Computed values

transition-state theory on ωB97M-V//r2SCAN+rVV10 gives the reaction PH2(tBu) → PH2* + tBu* (opening one of the surface's Si-O bonds; PH2(tBu) = (tert-butyl)phosphine) on dehydrated a-SiO2 (1.4 free OH nm⁻², strained and exposed Si) (1.45 nm² cell, gas at 10 Pa) (remark: r2SCAN+rVV10 missed its lab check on sticking probabilities; one patch of a glass that a learned potential made; the slab has a lower form; with estimated vibrations) a log k (base 10, k in s⁻¹) for the surface reaction from the adsorbed state at 250 °C of -6.8. transition-state theory on optB88-vdW//r2SCAN+rVV10 gives the reaction [CHO2]* + Ru(EtCp)2 → EtCp* + [CHO2]Ru(EtCp) (Ru(EtCp)2 = bis(ethylcyclopentadienyl)ruthenium) at a full inhibitor layer of HCOOH (bound by HCOOH + NH2* → CHO2* + NH3; 4.3 per nm²), less one molecule per cell, on a-Si3N4 surface bearing 4.3 NH2 groups and 4.3 NH groups per nm² (1.16 nm² cell, gas at 10 Pa) (remark: not checked against measurements; a higher saddle may lie on the way; crowded by its periodic images; from a constrained structure, not a true saddle; its edge-sharing tetrahedra may be unusually reactive; one patch of a glass that a learned potential made; the slab has a lower form; with estimated vibrations) a log k (base 10, k in s⁻¹) for the surface reaction from the adsorbed state at 250 °C of -26.3.